Calculated properties

According to EAM (force field), Ni2PdCo2 (C2/m, #12) has a lowest optical phonon at the zone centre (negative if imaginary) of 152.5 cm⁻¹. At the HSE level, Ca4OS3 (Pmn21, #31) ([100]–[010] shear strain: +3.6%) shows a lowest optical phonon at the zone centre (negative if imaginary) of 48.41 cm⁻¹. At the AM05 level, TlLiKSb (R3m, #160) shows a lowest optical phonon at the zone centre (negative if imaginary) of 73.66 cm⁻¹. According to HSE, Al3Ga2As5 (Imm2) has a lowest optical phonon at the zone centre (negative if imaginary) of 68.27 cm⁻¹.